Computed values

[r2SCAN] Sc3ZnAl7Ge(010) (Cmcm): surface energy = 1.01 J/m²
[r2SCAN] MgHg2ZnSe4 (I-42m), (001) surface: surface energy = 0.21 J/m²
[r2SCAN] Na2Cd3HfO6(103) (Fddd): surface energy = 0.77 J/m²
[r2SCAN] BeSiB2P4(001) (I-4) (remark: may be polar): surface energy = 1.69 J/m²
[r2SCAN] Na3YSi6O15(10-1) (C2/m), different surface termination: surface energy = 1.43 J/m²
[r2SCAN] Cs2RbKHf2Mo2N8 (P21), (111) surface (remark: may be polar): surface energy = 1.11 J/m²
[r2SCAN] NaAg3In4S8(11-23) (R-3m) (remark: perhaps lowered by a distortion): surface energy = 0.51 J/m²
[r2SCAN] Mg3ZnO4 (Pm-3m), (100) surface: surface energy = 1.02 J/m²
[r2SCAN] Nb6IrSi(102) (Pmna): surface energy = 2.52 J/m²
[r2SCAN] CaPdSi3(112) (I4mm): surface energy = 0.95 J/m²
[r2SCAN+rVV10] ordered Mg0.5Hg0.25Zn0.25Se(110) (I-42m): surface energy = 0.52 J/m²
[r2SCAN] Ca2Hf3O8(31-1) (C2/m): surface energy = 0.98 J/m²
[r2SCAN] Hf2Ni (I4/mcm), (111) surface, no spin: surface energy = 2.14 J/m²
[r2SCAN] Ba3Al6Si2O16(010) (P1): surface energy = 1.24 J/m²
[r2SCAN] La3Lu5Pd4(001) (Pm): surface energy = 0.95 J/m²
[r2SCAN] ZnBe2N2 (Cmc21), (101) surface (remark: may be polar): surface energy = 1.21 J/m²